PBEsol gives a freestanding 4.07 nm (111) film of Pt (platinum) (Fm-3m, #225) (18 ML thick) (remark: not checked against measurements) a per-atom excess energy E_exc vs. bulk (0 K) of 0.084 eV/atom and an excess energy per unit nominal surface area at 0 K of 1.83 J m⁻².
r2SCAN gives a freestanding NW (wire axis ∥ [110], D = 0.6 nm) of TiAl (titanium monoaluminide) (P4/mmm, #123) (indices of the four-atom cell, 5 atoms per repeat, as Al3Ti2) (remark: not checked against measurements; magnetic here, unlike the bulk, perhaps spuriously) an E − E_bulk per atom (0 K, μ of excess atoms set to that of metallic Al) of 1.260 eV/atom and an excess energy per unit nominal surface area at 0 K with metallic aluminum as the reference for surplus atoms of 1.89 J m⁻².
r2SCAN predicts that a free-standing 1.29 nm diameter [100] nanowire of NiAl (Pm-3m) (32 atoms per repeat, as Al16Ni16) (remark: not checked against measurements) has a per-atom excess energy E_exc vs. bulk (0 K) of 0.517 eV/atom and an excess energy per unit nominal surface area at 0 K of 2.28 J m⁻².
RPBE on rescaled r2SCAN geometries predicts that a freestanding 0.32 nm (001) film of RhSi (rhodium monosilicide) (Pnma, #62) (4 atomic layers, Si termination top and bottom, bulk-truncated d_12(Si–Rh) = 0.93 Å) (remark: not checked against measurements; the relaxation wasn't fully converged) has a per-atom excess energy E_exc vs. bulk (0 K) of 1.038 eV/atom and an excess energy per unit nominal surface area at 0 K of 1.90 J m⁻².
PBEsol on rescaled r2SCAN geometries predicts that a free-standing 2.32 nm thick (110) film of Ir (Fm-3m) (17 atomic layers) (remark: not checked against measurements) has a per-atom excess energy E_exc vs. bulk (0 K) of 0.255 eV/atom and an excess energy per unit nominal surface area at 0 K of 3.35 J m⁻².
r2SCAN gives a freestanding NW (wire axis ∥ [110], D = 0.63 nm) of Rh (elemental rhodium) (Fm-3m, #225) (6 atoms per unit cell) (remark: not checked against measurements; magnetic here, unlike the bulk, perhaps spuriously) a per-atom excess energy E_exc vs. bulk (0 K) of 1.418 eV/atom and an excess energy per unit nominal surface area at 0 K of 2.58 J m⁻².
r2SCAN gives a free-standing 1.28 nm thick (100) film of NiSi (Pnma) (20 atomic layers, both faces Si-terminated and cut 0.87 Å above the next Ni layer) (remark: not checked against measurements) a per-atom excess energy E_exc vs. bulk (0 K) of 0.272 eV/atom and an excess energy per unit nominal surface area at 0 K of 2.34 J m⁻².
r2SCAN predicts that a freestanding 0.55 nm (100) film of IrSi (iridium monosilicide) (Pnma, #62) (6 atomic layers, Si termination top and bottom, bulk-truncated d_12(Si–Ir) = 1.00 Å) (remark: not checked against measurements) has a per-atom excess energy E_exc vs. bulk (0 K) of 0.871 eV/atom and an excess energy per unit nominal surface area at 0 K of 2.73 J m⁻².
RPBE on rescaled PBEsol geometries predicts that a freestanding NW (wire axis ∥ [110], D = 0.66 nm) of CoAl (cobalt monoaluminide) (Pm-3m, #221) (12-atom Al6Co6 repeat unit) (remark: not checked against measurements) has a per-atom excess energy E_exc vs. bulk (0 K) of 1.088 eV/atom and an excess energy per unit nominal surface area at 0 K of 2.46 J m⁻².
RPBE on rescaled r2SCAN geometries predicts that a freestanding 0.23 nm (110) film of Nb (columbium) (Im-3m, #229) (1 monolayer) (remark: not checked against measurements) has a per-atom excess energy E_exc vs. bulk (0 K) of 2.415 eV/atom and an excess energy per unit nominal surface area at 0 K of 2.45 J m⁻².
RPBE on rescaled r2SCAN geometries predicts that a freestanding NW (wire axis ∥ [100], D = 0.64 nm) of PtSi (platinum monosilicide) (Pnma, #62) (12-atom Pt6Si6 repeat unit) (remark: not checked against measurements; partly reconstructed from the ideal cut) has a per-atom excess energy E_exc vs. bulk (0 K) of 0.696 eV/atom and an excess energy per unit nominal surface area at 0 K of 1.16 J m⁻².
r2SCAN on rescaled PBEsol geometries predicts that a free-standing 0.8 nm thick (111) film of Co (Fm-3m) (4 atomic layers) (remark: not checked against measurements) has a per-atom excess energy E_exc vs. bulk (0 K) of 0.397 eV/atom and an excess energy per unit nominal surface area at 0 K of 2.38 J m⁻².
r2SCAN gives a freestanding 4.02 nm (100) film of TiN (titanium(III) nitride) (Fm-3m, #225) (19 ML thick) (remark: not checked against measurements) a per-atom excess energy E_exc vs. bulk (0 K) of 0.043 eV/atom and an excess energy per unit nominal surface area at 0 K of 1.47 J m⁻².
RPBE on rescaled r2SCAN geometries predicts that a freestanding 1.78 nm (110) film of Mo (molybdenum) (Im-3m, #229) (8 ML thick) (remark: not checked against measurements) has a per-atom excess energy E_exc vs. bulk (0 K) of 0.295 eV/atom and an excess energy per unit nominal surface area at 0 K of 2.65 J m⁻².
RPBE on rescaled r2SCAN geometries gives a freestanding NW (wire axis ∥ [110], D = 1.28 nm) of TaAs (tantalum monoarsenide) (I41md, #109) (36-atom Ta18As18 repeat unit) (remark: not checked against measurements; partly reconstructed from the ideal cut) a per-atom excess energy E_exc vs. bulk (0 K) of 0.431 eV/atom and an excess energy per unit nominal surface area at 0 K of 1.25 J m⁻².
r2SCAN gives a free-standing 1.97 nm diameter [110] nanowire of NiSi2 (Fm-3m) (89 atoms per repeat, as Ni30Si59) (remark: not checked against measurements) an E − E_bulk per atom (0 K, μ of excess atoms set to that of metallic Ni) of 0.238 eV/atom and an excess energy per unit nominal surface area at 0 K with metallic nickel as the reference for surplus atoms of 1.44 J m⁻².
PBEsol on rescaled r2SCAN geometries gives a freestanding NW (wire axis ∥ [2-1-10], D = 0.96 nm) of Os (osmium) (P63/mmc, #194) (14 atoms per unit cell) (remark: not checked against measurements) a per-atom excess energy E_exc vs. bulk (0 K) of 1.472 eV/atom and an excess energy per unit nominal surface area at 0 K of 4.04 J m⁻².
PBEsol on rescaled r2SCAN geometries predicts that a freestanding 3.13 nm (001) film of MoSi2 (moly disilicide) (I4/mmm, #139) (24 atomic layers, Si termination top and bottom, bulk-truncated d_12(Si–Mo) = 1.29 Å) (remark: not checked against measurements) has a per-atom excess energy E_exc vs. bulk (0 K) of 0.140 eV/atom and an excess energy per unit nominal surface area at 0 K of 2.64 J m⁻².
r2SCAN predicts that a freestanding NW (wire axis ∥ [110], D = 0.81 nm) of CoSi (cobalt monosilicide) (P213, #198) (30-atom Co15Si15 repeat unit) (remark: not checked against measurements; magnetic here, unlike the bulk, perhaps spuriously) has a per-atom excess energy E_exc vs. bulk (0 K) of 0.795 eV/atom and an excess energy per unit nominal surface area at 0 K of 2.43 J m⁻².
RPBE on rescaled r2SCAN geometries gives a free-standing 1.26 nm diameter [110] nanowire of WSi2 (I4/mmm) (42 atoms per repeat, as W14Si28) (remark: not checked against measurements) a per-atom excess energy E_exc vs. bulk (0 K) of 0.604 eV/atom and an excess energy per unit nominal surface area at 0 K of 2.22 J m⁻².
RPBE on rescaled r2SCAN geometries predicts that a free-standing 1.49 nm thick (0001) film of Ru (P63/mmc) (7 atomic layers) (remark: not checked against measurements) has a per-atom excess energy E_exc vs. bulk (0 K) of 0.277 eV/atom and an excess energy per unit nominal surface area at 0 K of 2.40 J m⁻².
PBEsol on rescaled r2SCAN geometries predicts that a freestanding 0.24 nm (111) film of Al3Sc (scandium trialuminide) (Pm-3m, #221) (1 monolayer) (remark: not checked against measurements) has a per-atom excess energy E_exc vs. bulk (0 K) of 1.188 eV/atom and an excess energy per unit nominal surface area at 0 K of 1.32 J m⁻².
RPBE on rescaled r2SCAN geometries gives a free-standing 0.73 nm thick (100) film of RuSi (Pm-3m) (5 atomic layers, both faces Si-terminated) (remark: not checked against measurements) a formation energy per atom relative to the bulk compound at 0 K (chemical potential of excess atoms taken from silicon in the diamond structure) of 0.418 eV/atom and an excess energy normalized by nominal surface area (T = 0 K, extra atoms referred to diamond-phase Si) of 1.92 J m⁻².
RPBE on rescaled r2SCAN geometries predicts that a freestanding 4.02 nm (110) film of IrAl (Pm-3m, #221) (19 ML thick) (remark: not checked against measurements) has a per-atom excess energy E_exc vs. bulk (0 K) of 0.068 eV/atom and an excess energy per unit nominal surface area at 0 K of 1.60 J m⁻².
r2SCAN gives a free-standing 0.75 nm thick (101) film of Mo2N (I41/amd) (12 atomic layers, both faces Mo-terminated and cut 0.94 Å above the next Mo/N layer) (remark: not checked against measurements) a per-atom excess energy E_exc vs. bulk (0 K) of 0.579 eV/atom and an excess energy per unit nominal surface area at 0 K of 2.91 J m⁻².
r2SCAN gives a freestanding NW (wire axis ∥ [100], D = 0.92 nm) of Cu (copper) (Fm-3m, #225) (21 atoms per unit cell) (remark: not checked against measurements) a per-atom excess energy E_exc vs. bulk (0 K) of 0.595 eV/atom and an excess energy per unit nominal surface area at 0 K of 1.93 J m⁻².
RPBE on rescaled r2SCAN geometries predicts that a free-standing 0.61 nm diameter [2-1-10] nanowire of TaN (P-6m2) (8 atoms per repeat, as Ta4N4) (remark: not checked against measurements) has a per-atom excess energy E_exc vs. bulk (0 K) of 1.180 eV/atom and an excess energy per unit nominal surface area at 0 K of 2.64 J m⁻².
RPBE on rescaled r2SCAN geometries predicts that a free-standing 0.71 nm thick (0001) film of WC (P-6m2) (5 atomic layers, both faces W-terminated) (remark: not checked against measurements) has an E − E_bulk per atom (0 K, μ of excess atoms set to that of metallic W) of 0.592 eV/atom and an excess energy per unit nominal surface area at 0 K with metallic tungsten as the reference for surplus atoms of 3.18 J m⁻².
RPBE on rescaled r2SCAN geometries predicts that a freestanding NW (wire axis ∥ [001], D = 0.83 nm) of CuAl2 (copper dialuminide) (I4/mcm, #140) (18-atom Al12Cu6 repeat unit) (remark: not checked against measurements) has a per-atom excess energy E_exc vs. bulk (0 K) of 0.529 eV/atom and an excess energy per unit nominal surface area at 0 K of 1.18 J m⁻².
RPBE on rescaled r2SCAN geometries gives a free-standing 3.08 nm thick (100) film of Ag (Fm-3m) (15 atomic layers) (remark: not checked against measurements) a per-atom excess energy E_exc vs. bulk (0 K) of 0.045 eV/atom and an excess energy per unit nominal surface area at 0 K of 0.61 J m⁻².
RPBE on rescaled r2SCAN geometries gives a freestanding NW (wire axis ∥ [100], D = 1.64 nm) of CoSi2 (cobalt disilicide) (Fm-3m, #225) (90-atom Co30Si60 repeat unit) (remark: not checked against measurements; partly reconstructed from the ideal cut) a per-atom excess energy E_exc vs. bulk (0 K) of 0.333 eV/atom and an excess energy per unit nominal surface area at 0 K of 1.71 J m⁻².
r2SCAN gives a freestanding 1.37 nm (100) film of ZrN (zirconium(III) nitride) (Fm-3m, #225) (6 ML thick) (remark: not checked against measurements) a per-atom excess energy E_exc vs. bulk (0 K) of 0.167 eV/atom and an excess energy per unit nominal surface area at 0 K of 1.53 J m⁻².